ordered ZnS0.8Te0.2 (100) surface in I-4, 13.0 Å film; GGA-PBEsol; valence band maximum below the vacuum level: 5.71 eV
SrLa2SnO6 in P2_1/c; r²SCAN; atomic volume: 15.7 Å^3/atom
Ca2AlGaO5 in P1; r²SCAN; computed electronic band gap: 3.65 eV
BaScZn2 (110) surface in P4/mmm, 7.5 Å film; optB88-vdW; density of states within about 0.2 eV of the Fermi energy: 1.067 states/eV per atom
ordered Cd0.6Hg0.4S0.2Te0.8 in P1, Zn-on-Cd substitution (Zn_Cd) (next to 4 Te), 1 in 9; GGA-PBEsol; energy of substitution: -0.06 eV
MgSc2O (11-20) surface in R3m, 6.4 Å film; HSE; density of states within about 0.2 eV of the Fermi energy: 0.609 states/eV per atom
TiWSi in Pnma, Nb substituting for Ti, 1 in 8; optB88-vdW; density of states within about 0.4 eV of the Fermi energy: 0.510 states/eV per atom
Ca2Zn3Al in P6_3/mmc, Mg-on-Zn substitution (Mg_Zn), 1 in 18; GGA-PBEsol; density of states within about 0.4 eV of the Fermi energy: 0.428 states/eV per atom
Pt5InGe in P4/mmm, Cu-on-Pt substitution (Cu_Pt) (12-fold site), 1 in 20; r2SCAN+SOC; density of states within about 0.4 eV of the Fermi energy: 0.365 states/eV per atom
SrAu6Si (11-20) surface in R-3m, 10.1 Å film; BEEF-vdW; E_vac − EF: 4.83 eV
rock-salt NbC; r2SCAN+rVV10; density of states within about 0.4 eV of the Fermi energy: 0.352 states/eV per atom
Pd2CuIn in P3m1; HSE; computed electronic band gap: 0.00 eV
ZrWTi3C5 in R3m, neutral C vacancy (site 1 of 5), 40-atom cell, from the pure elements; r2SCAN+SOC (remark: doubtful: it includes the strain energy of another functional's geometry); ΔEf: 1.08 eV
K2CdAsH in P21/m; DSH; computed maximum gap around the Fermi energy: 2.151 eV; computed electronic gap between occupied and empty levels: 2.151 eV
TaAu5 in Amm2, neutral Au-site vacancy (V_Au) (site 3 of 5), 36-atom cell; SG4; density of states within about 0.4 eV of the Fermi energy: 0.511 states/eV per atom
ordered Hf0.5Zr0.5Se1.5Te0.5 in C2/m, nanosheet, 2 layers; r2SCAN-L; valence band maximum below the vacuum level: 5.28 eV
Sr6AuN in C2/m, neutral N vacancy, 32-atom cell; SOGGA; density of states within about 0.4 eV of the Fermi energy: 0.828 states/eV per atom
Rh3NiB2 (100) surface in C2/m, 16.4 Å film; r2SCAN+rVV10; specific surface energy: 2.76 J/m2
Ag3Te (111) surface in Pm-3m, 9.8 Å film; HSE; density of states within about 0.2 eV of the Fermi energy: 0.171 states/eV per atom
ZrSn3O8 in I-42m; MS2 (remark: doubtful: it includes the strain energy of another functional's geometry); ΔEf: -2.11 eV per atom
ZrRhCuSi2 in I-4m2; DFT-LDA; density of states within about 0.2 eV of the Fermi energy: 0.510 states/eV per atom
TiMo3 (110) surface in Fm-3m, 6.6 Å film; DFT-LDA (remark: doubtful: it includes the strain energy of another functional's geometry); specific surface energy: 3.18 J/m2
La4GeAs2 in I-42d, In-on-Ge substitution (In_Ge), 1 in 4; DFT-LDA; density of states within about 0.4 eV of the Fermi energy: 0.766 states/eV per atom
YSi2 (10-11) surface in P6/mmm, 15.7 Å film; DFT-LDA; E_vac − EF: 4.25 eV [expt.: YSi2 (phase not stated): work function 3 eV]